Simulation summary

[DFT-r2SCAN] WGeSi (I4mm, No. 107): density of states within about 0.4 eV of the Fermi energy = 0.149 states/eV per atom
[DFT-PBE] Pt3TiSSe7 (Pm, No. 6), P incorporated on the Se sublattice (site 2 of 7), sublattice concentration 1/14: density of states within about 0.4 eV of the Fermi energy = 0.233 states/eV per atom
[DFT-r2SCAN] MnB2 (P6/mmm, No. 191), neutral interstitial H, periodic cell with 24 atoms: density of states within about 0.4 eV of the Fermi energy = 0.195 states/eV per atom, net spin magnetization integrated over the cell = 0.067 Bohr magnetons, max. atomic spin moment ms = 2.783 Bohr magnetons
[DFT-PBEsol] Ni3V13 (P4/mmm, No. 123), neutral vacancy on the Ni sublattice (site 1 of 3), periodic cell with 32 atoms: density of states within about 0.4 eV of the Fermi energy = 1.183 states/eV per atom